[r²SCAN+rVV10] nickel copper silicide NiCu₂Si (I4̄m2), neutral copper vacancy (site 2 of 2), 32-atom cell, from the pure elements: formation enthalpy = 0.68 eV
[HSE] thallium carbonate (C2/m), neutral thallium vacancy (4-fold site), 36-atom cell, from the pure elements (remark: doubtful: it includes the strain energy of another functional's geometry): formation enthalpy = 2.49 eV
[HSE] ordered In₀.₆₂₅Ga₀.₃₇₅As₀.₅Sb₀.₅ (P1), neutral antisite gallium on the indium sublattice (site 2 of 5), 32-atom cell, from the pure elements (remark: doubtful: it includes the strain energy of another functional's geometry): formation enthalpy = -0.16 eV
[BEEF-vdW] tungsten titanium silicide W₃Ti₅Si₈ (Pmm2), neutral silicon vacancy (site 3 of 4), 32-atom cell, from the pure elements (remark: doubtful: it includes the strain energy of another functional's geometry): formation enthalpy = 2.63 eV
[PET-OMat-S (machine-learned potential)] strontium aluminum phosphide SrAl₂P₂ (P6₃/mmc), neutral antisite aluminum on the phosphorus sublattice, 40-atom cell, from the pure elements: formation enthalpy = 3.33 eV
[r²SCAN+D3(BJ)] Ti₃NbSi₃Ge (Pm), neutral niobium vacancy, 32-atom cell, from the pure elements (remark: doubtful: the cell, or its vacuum, may be too small for this result): formation enthalpy = 1.18 eV
[PET-OMat-S (machine-learned potential)] NbRh7 (Fm-3m), neutral Nb vacancy, 32-atom cell, Nb-rich: formation enthalpy = 2.70 eV
[SCAN+rVV10] In7AlAs8 (Pmm2), neutral In vacancy (site 4 of 5), 32-atom cell, from the pure elements (remark: doubtful: it includes the strain energy of another functional's geometry): formation enthalpy = 3.75 eV
[rMS-RPBEl] NbRu₃Co₂Al₄ intermetallic (P4mm), neutral ruthenium vacancy (next to 8 Al, 2 Co and 4 Ru), 40-atom cell, from the pure elements (remark: doubtful: it includes the strain energy of another functional's geometry): formation enthalpy = 1.82 eV
[OFR2] Au₉AgIn₂ intermetallic (P4/mmm), neutral indium self-interstitial, 24-atom cell, from the pure elements (remark: doubtful: it includes the strain energy of another functional's geometry): formation enthalpy = 2.78 eV
[r²SCAN] ordered Zr₀.₇₅Ti₀.₂₅N (P1̄), neutral antisite zirconium on the titanium sublattice, 32-atom cell, from the pure elements: formation enthalpy = -0.19 eV
[GGA-PBEsol] vanadium nickel germanide V₂Ni₉Ge (P4/mmm), neutral vanadium vacancy, 48-atom cell, from the pure elements: formation enthalpy = 1.10 eV
[MACE-MPA-0 (machine-learned potential)] Ba₂Mg₄Sn₃Bi intermetallic (P4̄m2), neutral magnesium vacancy (site 2 of 3), 30-atom cell, from the pure elements: formation enthalpy = 1.38 eV
[vdW-DF2] CsPH (P1), neutral H vacancy (3-fold site), 36-atom cell, from the pure elements (remark: doubtful: it includes the strain energy of another functional's geometry): formation enthalpy = 0.49 eV
[GGA-PBEsol] molybdenum phosphide Mo₈P₅ (Pm), neutral molybdenum vacancy (site 3 of 8), 26-atom cell, Mo-rich: formation enthalpy = 1.90 eV
[HSE06+D3(BJ)] ordered MgBr₀.₅I₁.₅ (Pm), neutral iodine vacancy (site 3 of 3), 24-atom cell, from the pure elements (remark: doubtful: it includes the strain energy of another functional's geometry): formation enthalpy = 4.18 eV